{"compound": "orthorhombic Cd2OSe", "space_group": "#36", "system": "(110) facet, film thickness 3.6 Å", "method": "DFT-PBEsol", "ionization energy [eV]": 5.77}
{"compound": "monoclinic BaCuSbSe3", "space_group": "#11", "method": "DFT (LDA)", "mean electron effective mass [m_e]": 0.25}
{"compound": "HfMo11Ge4", "space_group": "Immm", "system": "close pair", "method": "r²SCAN+SOC", "remark": "doubtful: it includes the strain energy of another functional's geometry", "interaction energy of the pair (negative for attraction) [eV]": 0.417}
{"compound": "rhombohedral LaYPS", "space_group": "#160", "system": "V_S[0] defect, cell size N_atoms = 52", "method": "DFT-PBEsol", "density of states within about 0.4 eV of the Fermi level [states/eV per atom]": 0.361}
{"compound": "alpha-anhydrous magnesium chloride", "space_group": "#166", "system": "2D slab, thickness of 4 layers", "method": "HSE06+D3", "calculated band gap [eV]": 7.18, "measured": "bulk MgCl2 (R-3m): band gap 9.2 eV"}
{"compound": "tetragonal Rh2Ni2AsP", "space_group": "#99", "system": "Cu_Rh defect (next to 1 P), substitution level 1/8", "method": "SCAN", "remark": "doubtful: it includes the strain energy of another functional's geometry", "substitution energy [eV]": 1.77}
{"compound": "tetragonal intermetallic TaW4", "space_group": "#87", "method": "DFT-HSE06", "calculated band gap [eV]": 0.00}
{"compound": "orthorhombic intermetallic Fe14CoNi", "space_group": "#65", "method": "DFT-r2SCAN", "lattice constant a [Å]": 5.701, "lattice constant b [Å]": 8.096, "lattice constant c [Å]": 8.064}
{"compound": "orthorhombic Ca2PN3", "space_group": "#64", "system": "(001) facet, film thickness 16.8 Å", "method": "DFT-HSE06", "calculated smallest direct gap [eV]": 3.488}
{"compound": "Rb2GeAs2", "space_group": "Ibam", "system": "Sb substituting for As, 1 in 12", "method": "DFT-r2SCAN", "substitution energy [eV]": 0.35}
{"compound": "intermetallic Ca3InGa", "system": "(001) surface slab, ~8 Å slab cut parallel to {110} of the tetragonal parent structure, with Li occupying the outermost Ca sites", "method": "DFT-HSE06", "density of states within about 0.2 eV of the Fermi level [states/eV per atom]": 0.340}
{"compound": "orthorhombic zirconium cobalt silicide (Zr2CoSi)", "space_group": "#26", "method": "DFT-HSE06", "density of states within about 0.2 eV of the Fermi level [states/eV per atom]": 0.631}